Simulation summary

Calculations on one impact of a neutral 25 eV Ar atom on Si(100)-(2×1) surface with all dimers doubly occupied by F (one per dimer atom) (incident along the normal, on a line that passes 1.31 Å from Si 2.5 Å below the top and 0.63 Å from Si 3.9 Å below the top, slab at 0 K, depths below the host's highest atom, negative above it) with r2SCAN molecular dynamics (remark: one trajectory, not a mean) yield a gain in potential energy (at 524.6 fs) of 12.05 eV. Calculations on one impact of a neutral 8 eV He atom on bare W(100) slab (incident along the normal, on a line that passes 1.86 Å from W at the top and 1.99 Å from W at the top, slab at 0 K, depths below the host's highest atom, negative above it) with r2SCAN molecular dynamics (remark: one trajectory, not a mean) yield a gain in potential energy (at 22.8 fs) of 6.52 eV, a gain in potential energy (at 26.6 fs) of 5.77 eV, a gain in potential energy (at 40.8 fs) of 3.68 eV, a gain in potential energy (at 49.3 fs) of 1.05 eV, a gain in potential energy (at 53 fs) of 0.73 eV and a gain in potential energy (at 60.2 fs) of 0.67 eV.